DFT results

scalar-relativistic LDA predicts that the sulfur–tellurium neutral-atom pair in isolation (lowest state found, head-on (180° c.m. scattering), c.m. energies) (remark: not checked against measurements) has a minimum interatomic separation R_min in a collision at 1000 eV of 0.578 Å.
DFT-r2SCAN predicts that Na at an interstitial site (Na_i) in 4H-SiC (P6_3mc) (in the energetically most favorable arrangement on its migration route) (remark: not checked against measurements) has a lowest eigenvalue of the elastic dipole tensor in charge state +1, with the Fermi level at the VBM (positive for lattice expansion) of 10.0 eV, a middle of the three eigenvalues of the elastic dipole P, charge state q = +1, Fermi level pinned at the VBM, P > 0 for expansion of 19.3 eV and an elastic dipole tensor, max. principal value (q = +1, EF at VBM, > 0 for expansion) of 19.3 eV.
PBE0-D3(BJ)//ωB97X-D3(BJ) predicts that gaseous C2H6 (name: ethane) has a vertical ionization potential of 12.20 eV and an adiabatic IP of 11.20 eV.
optB88-vdW//r2SCAN+rVV10 gives the reaction HfI4 → HfI3* + I* at a full inhibitor layer of pyridine (bound by pyridine → C5H4N* + ½ H2; 4.7 per nm²), less one molecule per cell, on bare W(110) surface (lateral cell area: 1.48 nm²) (remark: not checked against measurements; the inhibitors move aside, over an unknown barrier) a reaction energy to the adsorbed products, relative to the separated reactants of -1.94 eV.
RPBE + dilute-defect thermodynamics with r2SCAN vibrations predicts that interstitial Al in Al3Nb (I4/mmm) (Al-Al dumbbell on Al's site, oriented about ⟨001⟩, D022 structure) (remark: not checked against measurements) has a log10 of the equilibrium defect site fraction (per lattice site) at 400 °C, on-stoichiometry of -25.6, a log₁₀ of the thermal-equilibrium defect concentration per lattice site at 400 °C for an 0.2 at.% Al excess of -22.6 and a log₁₀ of the thermal-equilibrium defect concentration per lattice site at 400 °C for an 0.2 at.% Nb excess of -27.9.
rev-vdW-DF2 predicts that OSiO on Mo(321) (remark: this method missed its lab check) has a formation energy (gas-phase references: H2O, SiH4, H2) of -4.15 eV.
DFT-r2SCAN predicts that a Zn atom (bonded to 4 O; 3.30 Å from the defect) at an O vacancy holding one H (charge -1; as H on metal; the missing O was bonded to 2 In and 1 Ga; nearest metals Ga at 1.9 Å, In at 2.0 Å, In at 2.2 Å, Zn at 3.3 Å and Zn at 3.4 Å) in a-InGaZnO4 (low density, 4.75 g/cc) (remark: not checked against measurements; a learned potential made the glass; the structure isn't a minimum in HSE06; metals trap two of the electrons, and in HSE06 such forms are almost never as stable as charge +1; without the cell's charged background, about 0.2 eV higher per unit of positive charge; with the core hole its sign may differ) has an initial-state ΔBE(Zn 1s) vs. the Zn mean in the defect-free film of 0.34 eV and a ΔEB(Zn 1s, initial state) with respect to the same site in the defect-free cell of 0.13 eV.
CCSD(T)//ωB97X-D3(BJ) gives the gas-phase dissociative electron attachment e⁻ + BMe2(OEt) → BMe2⁻ + OEt (remark: not checked against measurements; a structure keeps a stray imaginary mode) a reaction threshold energy from thermochemistry at 0 K of 5.73 eV.
r2SCAN ΔSCF on r2SCAN+rVV10 geometries predicts that a surface As atom (bonded to 3 Ga, and to Zn of the adsorbate; 0.2 Å below the adsorbate-free surface's top heavy atom) beside reacted ZnEt2 (split into C2H5Zn (on As) and C2H5 (on Ga)) on bare GaAs(110) (coverage 0.74 per nm²) (remark: its lab check passed, but had no case like this; its calibration, in a metal, may not carry over; other products may be lower) has an EB(As 3d5/2) (adsorbate-free surface E_vac = 0, calibrated to one experimental line) of 45.78 eV.
ωB97M-V//ωB97X-D3(BJ) predicts that the Si(CF3)Cl2⁺ + Cl dissociation pathway of isolated Si(CF3)Cl3⁺ (remark: not checked against measurements) has a dissociation energy D_0 of 2.09 eV.
DD-PBE0 predicts that O_i defect in amorphous Ga-Zn oxide, cation ratio Ga:Zn = 2:1 (at a site where it rests at charge 0 as a peroxide ion, with O bonded to Ga at 1.92 Å, Zn at 1.96 Å, and O bonded to Ga at 1.87 Å, Fermi level at the conduction band minimum, against ½O2) (remark: a learned potential made the glass; not checked against measurements, and a related check on crystals missed; a single hole may be bound too weakly; one site in one model; a lower form of another sort isn't counted) has an E_f (q = -1) of -0.85 eV.
PBEsol + non-self-consistent spin-orbit coupling on rescaled r2SCAN geometries predicts that a substrate-free layer, 0.84 nm thick, parallel to the (111) plane of cubic PtAl (P2_13) (asymmetric slab of 12 atomic layers, Pt-terminated top surface cut 0.87 Å above the next Al layer) has a DOS at EF of 0.345 states/(eV atom).
ωB97M-V/C-PCM//B3LYP-D4 predicts that the tin silicate model compound Si(OH)3-OSn(OH)3 undergoing H3PO4-facilitated Si–O hydrolysis in water (1 M etchant, 3 more waters treated explicitly, associative channel) (remark: this method missed its lab check; the change with temperature is unreliable; the metal has fewer neighbors than in many solids, so may react far more easily than its film; the metal may hold too few waters; forms with a further bridge, which can be much lower, were left out) has a log10(k_Eyring/s⁻¹) per bond at 80 °C with 1 mol/L etchant of 2.6 and a log10(k_Eyring/s⁻¹) per bond at 160 °C with 1 mol/L etchant of 4.4.
r2SCAN+rVV10 gives the reaction Si-F + HCl → Si-Cl + HF of one molecule with one Si-F bond in 7 at.% F-doped silica glass (SiOF) modeled as Si36F8O68 (at one 1.58 Å bond picked for a low product, with the attacked Si bonded to 1 F and 3 O, and the leaving F to 1 Si, with the molecule beside it, before it reacts) (remark: the glass is a bond-switching model) an interatomic distance from the attacked Si center to the leaving-group F of 1.59 Å, a Si–Cl distance (attacked atom to the molecule's Cl) of 4.79 Å, a distance between the Cl of the molecule and the transferred H of 1.28 Å and a leaving F–transferred H separation of 2.15 Å.
HISS predicts that the hydrogen interstitial (H_i) in the vicinity of the SiO2–4H-SiC(1-100) interface (1.8 Å into the amorphous SiO2 from interface 1, bonded to 1 O at charge +1, bonded to 1 O at charge -1, Fermi level at the VBM of 4H-SiC, against H2 molecules) (remark: one site in one model; not checked against measurements) has an E_f (q = +1) of -1.30 eV.
r2SCAN with semicore states gives a Ga atom (bonded to 4 O at 1.83 to 1.85 Å) in am-Ga2O3 (non-defective cell, melt-quench realization 4) (remark: such values missed their lab check; a learned potential made the glass) a ⁷¹Ga quadrupolar coupling constant C_Q of 9.3 MHz.
r2SCAN+rVV10 predicts that aniline inhibitor adsorbed on uncovered Cu(100) (coverage 0.99 × 10¹⁴ cm⁻², molecular state) (remark: this method missed its lab check) has an E_ads (negative for stable adsorption) of -1.42 eV.
B2GP-PLYP-D3(BJ)//ωB97X-D3(BJ) predicts that the gas-phase ion-pair dissociation e⁻ + XeF3 → XeF2⁺ + F⁻ + e⁻ (remark: not checked against measurements) has a reaction threshold energy from thermochemistry at 0 K of 9.11 eV.
ωB97M-V//ωB97X-D3(BJ) gives the gas-phase dissociation As(NH2)3⁺ → As(NH2)2⁺ + NH2 (remark: not checked against measurements) a dissociation energy D_0 of 1.20 eV.
PBE0-D3(BJ) predicts that the gas-phase reaction Ta(iPr)F4 → TaHF4 + propene has a magnitude of the imaginary frequency at the transition state of 458 cm-1, a transition-state C-H bond length (bond being broken) of 1.629 Å, a transition-state Ta-C bond length (bond being broken) of 2.441 Å and a r‡(Ta···H), forming of 1.807 Å.
RPBE on rescaled r2SCAN geometries gives a substrate-free layer, 0.61 nm thick, parallel to the (100) plane of cubic Al3Sc (Pm-3m) (3-atomic-layer slab, Al termination on both surfaces, ordered Cl overlayer adsorbed on the upper one at a coverage of 6 atoms/nm²) an electronic density of states D(EF) per atom of the conducting material of 0.486 states/(eV atom).
harmonic transition-state theory on rev-vdW-DF2 predicts that dissociation of adsorbed Nb(CH3)2Cl into Nb(CH3)2* and Cl* on Si-terminated NbSi2(10-12) (remark: this method missed its lab check on barriers; the surface itself rearranges) has a log10 kf(200 °C) in s⁻¹ of 6.7, a log10 kf(300 °C) in s⁻¹ of 7.9 and a log10 kf(400 °C) in s⁻¹ of 8.8.
RPBE predicts that the TaC(100)-supported Ti_2 cluster (bare support) (lowest-lying isomer found, unreacted with the support) (remark: the same calculation in r2SCAN+rVV10 missed its lab check) has an energy per atom to break the cluster up completely into isolated adatoms on the surface of 0.50 eV, an energy required to detach a single atom from the cluster onto the bare surface as an isolated adatom of 1.01 eV, a formation energy per metal atom (reference: bulk metal) of 0.96 eV and an average binding energy per atom of the supported cluster, free-atom reference (positive = bound) of 3.85 eV.
r2SCAN+rVV10 predicts that an R-type MoS2 homobilayer with AbA AbA stacking (with -2% biaxial strain applied, stacking notation starts at the bottom, capitals mark anions) (remark: not checked against measurements) has an energy relative to AbA BcB stacking of 63.56 meV per unit cell and an interlayer distance between facing atomic planes of 3.714 Å.
PBEsol (partly with r2SCAN force constants) + T-matrix and Boltzmann transport gives O at the N position (O_N) in AlN (charge state +1, free-carrier scattering neglected, directionally averaged) (remark: the same calculation in r2SCAN missed its lab check on dopants that give free carriers; the defect's scattering is probably a little low) a lattice thermal conductivity κL (300 K, 1e17 defects/cm³) of 313 W/m-K, a 300 K lattice thermal conductivity at a defect density of 1E18 cm-3 of 312 W/m-K, a kL (300 K, defect conc. 1e19 cm⁻³) of 307 W/m-K, a κL at 300 K with 1 × 10²⁰ defects/cm³ of 272 W/m-K and a lattice thermal conductivity κL (300 K, 1e21 defects/cm³) of 167 W/m-K.
HSE06 (partly with r2SCAN force constants) + T-matrix and Boltzmann transport predicts that Se on P's site in zinc-blende InP (F-43m) (charge +1, no free-carrier scattering, 1e20 defects/cm³) (remark: the same calculation in r2SCAN missed its lab check on dopants that give free carriers) has a lattice thermal conductivity κL at 300 K in the mass-only approximation for defect scattering of 52.0 W/m-K.
CCSD(T)//ωB97X-D3(BJ) predicts that the gas-phase dissociative electron attachment e⁻ + RuOF → RuF⁻ + O (remark: not checked against measurements; some of this molecule's thresholds have a large triples correction; a ground state's spin is unsure) has a reaction threshold energy from thermochemistry at 0 K of 3.85 eV.
TASK predicts that an O vacancy in the near-interface region of amorphous SiO2 on a single MoS2 layer (d = 2.7 Å from interface 1 into a-SiO2, local coordination 2 × Si) (remark: one site in one model; one charge is only metastable; the same calculation in HSE06 missed its lab check) has a Fermi level at the +1/0 charge-state crossover, relative to the monolayer MoS2 VBM of -0.47 eV.
DFT-PBEsol predicts that wurtzite-type AlN with zinc substituted on 4.17% and tantalum on 2.08% of the cation sites (zero external stress, random alloy modelled by one Al45Zn2TaN48 SQS) (remark: the same calculation in r2SCAN+rVV10 missed its lab check) has an electromechanical coupling factor kt² of 8.0 %.
B2GP-PLYP-D3(BJ)//ωB97X-D3(BJ) predicts that AlCl2(OH2)(g) dissociating to AlCl2(g) and H2O(g) (remark: not checked against measurements) has a bond dissociation energy at 0 K of 0.78 eV.
LAK on r2SCAN geometries predicts that an In atom (bonded to 6 O; 3.31 Å from the defect) at an O vacancy holding two H (charge 0; as two H on metals; the missing O was bonded to 4 In; nearest metals In at 2.1 Å, In at 2.2 Å, In at 2.3 Å, In at 2.3 Å and In at 3.4 Å) in amorphous In-Ga-Zn oxide (In:Ga:Zn = 10:1:1) (remark: such values missed their lab check, which had only other elements; a learned potential made the glass; the sign means little, as η is near 1) has a quadrupole coupling constant C_Q of ¹¹⁵In of 130 MHz.
DFT-r2SCAN predicts that Ru at the Al position (Ru_Al) in tetragonal Al3Ti (I4/mmm) (Al 4d site, D0_22 structure) has a relaxation volume in a 256-site supercell of -2.4 Å³, a separation between the defect atom and its nearest Al neighbour of 2.68 Å and a Bader net charge of the ruthenium atom forming the defect of -2.76 e.